Calculated properties

[r2SCAN] monoclinic Nb2TeS2 [Cm]: density of states within about 0.4 eV of the Fermi level = 0.342 states/eV per atom
[r2SCAN] Ag2Al2S2TeSe [P1]: hole mass (harmonic mean over directions) = 0.486 m_e, shear modulus (Hill average) = 18.92 GPa, Young's modulus (Hill average) = 51.26 GPa, energy of mixing from AgAlSTe and AgAlSSe in the Cc structure = 4.154 meV/atom, Poisson's ratio (Hill average) = 0.354, longitudinal speed of sound in a polycrystal = 4.251 km/s
[HSE06] In3Al2P3Sb2 [Cm]: lattice constant a = 14.01 Å, lattice constant b = 4.230 Å, lattice constant c = 10.32 Å, density = 4.574 g/cm³, mean distance to the nearest neighbour = 2.508 Å, β of the conventional cell = 119.2 °
[HSE06] monoclinic InAl2BP4 [Pm], neutral vacancy on the Al sublattice (V(Al)) (site 1 of 2), periodic cell with 32 atoms: computed widest gap near the Fermi level = 0.394 eV, computed gap between filled and empty levels = 0.000 eV
[MACE-MPA-0 (machine-learned potential)] trigonal ordered Sn0.5Ge0.25Si0.25 [P-3m1]: shear modulus (Hill average) = 19.77 GPa, Young's modulus (Hill average) = 52.40 GPa, elastic constant C11 = 63.26 GPa, elastic constant C12 = 32.75 GPa, elastic constant C13 = 40.92 GPa, elastic constant C33 = 118.8 GPa
[BEEF-vdW] orthorhombic Cu2CdSiS2Se2 (110) [Fmm2], 13.9 Å thick film: ionization potential = 5.72 eV
[r2SCAN] tetragonal Mg5Ta4 [I4/mmm]: computed band gap = 0.00 eV
[PBEsol] tetragonal Ir8Pd (001) [I4/mmm], 5.7 Å thick film: surface energy = 3.12 J/m²